compound & space group & system & theory & remark & result \\
\hline
Zr3PtN & Cmcm & - & DFT (PBEsol) & - & minimum optical phonon frequency ω_min at the Γ point (imaginary modes negative) 90.19 cm^-1 \\
La2PdO2 & I4/mmm & - & DFT (PBEsol) & - & bulk modulus K 66 GPa \\
LuCuAs2 & P4/nmm & (100) surface, 5.7 Å film & HSE03 & doubtful: it includes the strain energy of another functional's geometry & surface energy σ 1.37 J/m2 \\
Ag2ZnSnS3Te & P1 & arsenic substitutional on tellurium, 1 in 4 & optPBE-vdW & doubtful: the moment doesn't fit the electron count, so bands are partly filled on this k-mesh & net spin magnetization integrated over the cell 0.896 Bohr magnetons; largest atomic spin magnetic moment 0.179 Bohr magnetons \\
HfVS2Se2 & C2/m & ultrathin sheet, 1 layer & PBEsol+DMFT & - & largest paramagnetic-state d-shell local moment at long times 1.041 Bohr magnetons; largest instantaneous d-shell magnetic moment 1.977 Bohr magnetons; quasiparticle mass renormalisation 1.958 \\
β′-Mg9Si5 & - & germanium substitutional on silicon (site 2 of 3), 1 in 10 & hybrid DFT (HSE06) & - & electronic density of states near the Fermi level (within about 0.4 eV) 0.044 states/eV per atom \\
TeSe2 & C2 & ultrathin sheet, 5 layers & r²SCAN+D3(BJ) & - & E_vac − E_CBM 4.08 eV \\
Sr3AuSn3 & P-1 & - & DFT (PBEsol) & - & electronic density of states near the Fermi level (within about 0.4 eV) 0.339 states/eV per atom \\
CaRuO3 & R-3c & (11-20) surface, 5.5 Å film & PBEsol+DMFT & - & largest paramagnetic-state d-shell local moment at long times 1.044 Bohr magnetons; largest instantaneous d-shell magnetic moment 1.873 Bohr magnetons; quasiparticle mass renormalisation 2.063 \\
PtAgO2 & C2/m & iridium substitutional on platinum, 1 in 6 & r²SCAN+D3(BJ)-ATM & - & net spin magnetization integrated over the cell 0.982 Bohr magnetons; largest atomic spin magnetic moment 0.376 Bohr magnetons \\
LiCdInSe3 & Cm & - & DFT (r2SCAN) & - & average electron effective mass 0.18 m₀ \\
Ba2Ru7O18 & P-1 & - & DFT (r2SCAN) & doubtful & electronic density of states near the Fermi level (within about 0.4 eV) 0.343 states/eV per atom; DOS spin polarization near EF -15.14 %; largest atomic spin magnetic moment 1.287 Bohr magnetons \\
AuCoO2 & R-3m & - & DFT (r2SCAN) & - & E_f -0.94 eV per atom \\
Cr3Si-type Nb3Rh & - & arsenic substitutional on rhodium, 1 in 8 & HSEsol & - & electronic density of states near the Fermi level (within about 0.4 eV) 0.549 states/eV per atom \\
NbSe2IBr & P-1 & Te substituting for I, 1 in 6 & rVV10 & - & net spin magnetization integrated over the cell 1 Bohr magnetons; largest atomic spin magnetic moment 0.274 Bohr magnetons \\
Yb2Co3NiSi4 & C222 & - & AM05 & doubtful: it includes the strain energy of another functional's geometry & E_f -0.76 eV per atom \\